Formula & Symmetry & Method & Remark & ΔH$_{f}$ [eV atom⁻¹] & measured \\
\hline
Mn3C & Pnma & r2SCAN meta-GGA & - & 0.22 & formation enthalpy = -3.6 kcal/mol (298 K) \\
WRh & Amm2 & HSE06 hybrid DFT & doubtful: it includes the strain energy of another functional's geometry & -0.07 & - \\
Mn$_{2}$Ta$_{2}$CSi$_{2}$ & #139 & DFT-LDA & - & -0.44 & - \\
Pt$_{5}$Ag$_{3}$ & #38 & PET-OMat-S (machine-learned potential) & - & -0.03 & - \\